DFT results

crystal	space group	functional	volume [Å³ per atom]
Cd1 Hg4 S1 Se3 Te1	C2221	Stillinger-Weber (force field)	28.4
Au2 P1 Rb1 Se4	I222	PET-OMAD-S (machine-learned potential)	27.8
Ba3 Ir2 O9 Sr1	P-3m1	GGA-PBEsol	15.4
Al7 As6 B2 In1 N4	Pm	GGA-PBEsol	15.6